Computed values

## monoclinic CsCaBiO₃ in P2₁/m
r²SCAN+rVV10 results
field gradient Vzz (Cs): 10.5 ×10²¹ V/m²
field gradient's asymmetry (Cs): 0.67
quadrupole coupling size (Cs): 0.869 MHz
highest NQR line (Cs): 0.177 MHz
field gradient Vzz (Ca): -3.03 ×10²¹ V/m²
field gradient's asymmetry (Ca): 0.70

## monoclinic Na₂SrOsCl₈ in P2/m
r²SCAN+rVV10 results
field gradient Vzz (Na): 0.43 ×10²¹ V/m²
field gradient's asymmetry (Na): 0.07
quadrupole coupling size (Na): 1.09 MHz
highest NQR line (Na): 0.546 MHz
field gradient Vzz (Sr): -9.31 ×10²¹ V/m²
field gradient's asymmetry (Sr): 0.96

## La3Ni4Ge2 in C2/m
r²SCAN results
field gradient Vzz (Ge): -2.04 ×10²¹ V/m²
field gradient's asymmetry (Ge): 0.51
quadrupole coupling size (Ge): 9.65 MHz
highest NQR line (Ge): 1.57 MHz

## Ag6V2O5(AsO4)2 in C2/c
r²SCAN results
field gradient Vzz (V): 8.78 ×10²¹ V/m²
field gradient's asymmetry (V): 0.37
quadrupole coupling size (V): 11.0 MHz
highest NQR line (V): 2.33 MHz
field gradient Vzz (As): 2.25 ×10²¹ V/m²
field gradient's asymmetry (As): 0.71